First-principles data

## Cs2PtH6 in Fm-3m
DFT (PBEsol) results
unit cell dimension a: 8.850 Å
expt.: a = 8.95 Å

## rhombohedral ordered Ti0.5Zr0.5N in R-3m, neutral N vacancy (VN), 28-atom cell
PW91 results
DOS within ~0.4 eV of EF: 0.408 states/eV per atom

## GaAl2Sb3 in P3m1, (11-20) surface, 8.7 Å film
DFT (PBEsol) results
surface formation energy: 0.60 J/m2

## tetragonal Hf2GeSiO8 in I-4, neutral Si-on-Hf antisite defect (SiHf) (site 1 of 2), 24-atom cell
revTPSS results
calculated maximum gap around the Fermi energy: 2.763 eV
calculated HOMO-LUMO energy gap ΔEHL: 2.763 eV

## monoclinic yttrium scandium aluminum nitride (YSc3AlN5) in Cm, Mg substitutional on Sc (MgSc) (site 3 of 3), 1 in 9
DFT (r2SCAN) results
substitutional energy: 3.56 eV

## B2 IrGa, (110) surface plane, 4.3 Å film
DFT (PBE) results
workfunction: 4.90 eV

## cubic platinum tin sulfide (PtSnS) in P213, (001) surface plane, 9.2 Å film
hybrid DFT (HSE06) results
valence band maximum below the vacuum level: 5.50 eV

## Fe2CuPdN in P4/mmm
SevenNet-l3i5 (machine-learned potential) results
remark: doubtful: the cell and its end members may not have kept one structure
excess enthalpy over a mechanical mixture of Pm-3m Cu3PdN and Pm-3m Fe3PdN: 0.192 meV atom⁻¹